DFT results

Calculations on gaseous HfCl2(NH2) (name: amidodichlorohafnium) with ωB97M-V without VV10//ωB97X-D3(BJ) (remark: not checked against measurements) yield an average static electronic dipole polarizability of 12.4 Å3.

With HSE, we obtain for the polar Pca2₁ phase of ZrO₂ with 6.25 cat.% Be and compensating vacancies on 3.12% of O sites (stress-free, one quasi-random Zr30Be2O62 cell) (remark: not checked against measurements) an ε_∞ (mean) of 4.50.

Calculations on the H₂O + F → HF + OH reaction with all species adsorbed on Rh(211) with harmonic transition-state theory on optB88-vdW//rev-vdW-DF2 (remark: the same calculation in rev-vdW-DF2 missed its lab check on barriers; the saddle is mainly another motion than the bond's breaking) yield a log₁₀(k_1/s⁻¹), forward step, per site with θ = 1 for each adsorbed reactant, T = 200 °C of 9.5, a log₁₀(k_1/s⁻¹), forward step, per site with θ = 1 for each adsorbed reactant, T = 300 °C of 9.7, a log₁₀(k_1/s⁻¹), forward step, per site with θ = 1 for each adsorbed reactant, T = 400 °C of 9.9 and a log10 of the backward rate constant in site⁻¹ s⁻¹ at 300 °C and unit coverages of 11.0.

Calculations on the reaction Si-C + HF → Si-F + H-C of one molecule with one Si-C bond in amorphous SiOCN with 11% H (modelled as Si40O40N18C10H14) (at one 1.86 Å bond picked as typical, with the attacked Si bonded to 2 O, 1 N and 1 C, and the leaving C to 2 H and 2 Si at angles of 109°, 110° and 112° to the bond) with PBE0-D3(BJ) on r²SCAN+rVV10 geometries (remark: barely checked against measurements; the glass is a bond-switching model; probably about 0.2 eV too low, to judge by coupled cluster on molecules) yield a barrier height ΔE‡ relative to the infinitely separated molecule and glass of 1.51 eV and a ΔE‡ relative to the molecule's lowest minimum beside the bond of 1.61 eV.

With ωB97M-V/C-PCM//B3LYP-D4, we obtain for aqueous-phase scission of the silicon–oxygen bond in Si(OSiH₃)₂Cl-OSiH₃ (a molecular model for SiO₂) by HF (3 further explicit waters, etchant at 1 mol/L, associative path) (remark: this method missed its lab check; a structure keeps a stray imaginary mode) a free energy of intermediate 2 (an adduct) with respect to the isolated reactants at 25 °C of 44.9 kJ/mol.

Calculations on the reaction RuF3* → RuF2* + F* on Ru(0001) with harmonic transition-state theory on RPBE//rev-vdW-DF2 yield a log₁₀ of the forward rate constant k_f (s⁻¹) at 200 °C of 10.0, a log₁₀ of the forward rate constant k_f (s⁻¹) at 300 °C of 10.6, a log₁₀ of the forward rate constant k_f (s⁻¹) at 400 °C of 11.0 and a log10 of the backward rate constant in site⁻¹ s⁻¹ at 300 °C and unit coverages of 9.3.

Calculations on an O atom (bonded to 3 In and 1 Ga; 2.52 Å from the defect) at an O vacancy holding two H (charge 0; as two H on metals; the missing O was bonded to 1 In and 2 Ga; nearest metals Ga at 1.9 Å, Ga at 2.0 Å, In at 2.2 Å, In at 3.5 Å and Ga at 3.7 Å) in amorphous In-Ga mixed oxide with a molar In-to-Ga ratio of 1:1 with HSE06 on r²SCAN geometries (remark: such values missed their lab check; a learned potential made the glass) yield a nuclear quadrupole coupling constant C_Q of ¹⁷O of 3.11 MHz.

With r²SCAN, we obtain for vacancy-assisted diffusion of substitutional Sn on Si sites in 4H-carborundum [P6₃mc] (path: the lowest for long-range travel within one plane, charge -2) (remark: a rival form or path lies close; the supercell may bias an open shell's anisotropy; not checked against measurements) a strain derivative of the migration barrier for biaxial strain in the (001) plane (tensile positive) of 23 meV/%, a smallest signed change in migration barrier per unit tensile strain over all orientations, uniaxial stress along [100] of -83 meV/% and a max. dE_m/dε over orientations (uniaxial stress ∥ [100], tensile ε > 0) of 176 meV/%.